Calculated properties

* InMn2Th2 (130) (Cmmm, No. 65): DFT-r2SCAN surface energy 1.14 J m⁻²
* RuZr3O (010) (Cmcm, No. 63): DFT-r2SCAN surface energy 1.43 J m⁻²
* ordered Sr0.8Ca0.2FeO3 (110) (P4/m, No. 83): DFT-r2SCAN surface energy 1.25 J m⁻²
* UBiO4 (11-23) (R-3m, No. 166): DFT-r2SCAN (remark: perhaps lowered by a distortion) surface energy 0.78 J m⁻²